crystal; space group; system; theory; computed smallest direct gap [eV]
trigonal SrGaSiH; P3m1, trigonal; +1.2% biaxial strain in the (0001) plane; HSE06@PBE; 1.597